| compound | space group | theory | result |
|---|---|---|---|
| Ti₈Zn₂C₃N₃ | P3̄m1 | r²SCAN | states at the Fermi level 0.37 per eV per atom |
| LaTiN₂ | Pmmn | r²SCAN | shear modulus 86.3 GPa; Young's modulus 221 GPa; Poisson ratio 0.28; density 6.37 g/cm³; hydrostatic bulk modulus 167 GPa; universal anisotropy index 0.71 |